hexagonal In₃RhIr₂Ti₃ in P6̄2m, No. 189
functional: HSE06
mean atomic volume: 16.7 Å³/atom

PdFeCu3Ni2 in P1
functional: BEEF-vdW
density of electronic states g(E) within roughly 0.4 eV on either side of the Fermi level: 0.774 states/eV per atom
electron spin polarization in an energy window around E_F: -50.05 %
largest local spin magnetic moment μ_spin: 2.886 μB

(010) orthorhombic In₂ScN₃ surface in Immm, No. 71, 9.3 Å thick film
functional: HSEsol
EA: 3.03 eV

orthorhombic Ga₂Ba₃Si₂ in Immm, No. 71, neutral point defect Arᵢ, supercell of 35 atoms
functional: r²SCAN
largest host-atom relaxation distance: 0.284 angstrom

trigonal Al₃RhLa₃Ge₂ in P31m, No. 157, neutral point defect Ge_Al, supercell of 27 atoms
functional: HSE06
density of electronic states g(E) within roughly 0.4 eV on either side of the Fermi level: 0.318 states/eV per atom

(010) monoclinic NiPS surface in P2₁/c, No. 14, 8.2 Å thick film
functional: r²SCAN
density of electronic states g(E) within roughly 0.2 eV on either side of the Fermi level: 0.399 states/eV per atom

(101̄1) trigonal Ca₂RaAs₂ surface in P3̄m1, No. 164, 11.2 Å thick film
functional: HISS+SOC
remark: doubtful: it includes the strain energy of another functional's geometry
E_surf: 0.45 J m⁻²

(112̄0) trigonal Nb₂Ta₂CN₃ surface in P3̄m1, No. 164, 6.1 Å thick film
functional: HSE06
remark: doubtful: it includes the strain energy of another functional's geometry
E_surf: 2.56 J m⁻²

orthorhombic PtNi₁₁Co₄Fe₁₆ in Fmmm, No. 69
functional: r²SCAN
cell parameter a: 10.35 angstrom
cell length b: 10.40 angstrom
c-axis length: 13.60 angstrom

hexagonal GeSb4Te7 in P-3m1, Se substituting for Sb (site 1 of 2), 1 in 16
functional: GGA-PBEsol
remark: doubtful: it includes the strain energy of another functional's geometry
energy of substitution: 1.22 eV

WAs2 in C2/m, Zn substituting for W, 1 in 12
functional: r2SCAN+SOC
remark: doubtful: it includes the strain energy of another functional's geometry
energy of substitution: 1.03 eV

tetragonal Rh₆TiHf in P4/mmm, No. 123
functional: HSE06
density of electronic states g(E) within roughly 0.4 eV on either side of the Fermi level: 0.572 states/eV per atom

orthorhombic Ba2SiO4 in Pnma, In substituting for Si, 1 in 4
functional: r²SCAN
energy of substitution: 8.44 eV

Ni2CuIn2 in P-3m1
functional: SevenNet-0 (machine-learned potential)
elastic stiffness constant C44: 31.76 GPa
Hill-averaged Poisson ratio: 0.400
polycrystalline longitudinal elastic wave velocity v_l: 4.277 km s⁻¹
shear sound speed (polycrystalline): 1.745 km s⁻¹
elastic-constant Debye temperature T_D: 233.1 K

monoclinic CuNi₃ in C2/m, No. 12, point defect Cd_Cu, substitution level 1/9
functional: MACE-MPA-0 (machine-learned potential)
energy of substitution: 0.69 eV

tetragonal BaTeSe₂ in P4mm, No. 99
functional: GGA-PBEsol
density of electronic states g(E) within roughly 0.4 eV on either side of the Fermi level: 0.221 states/eV per atom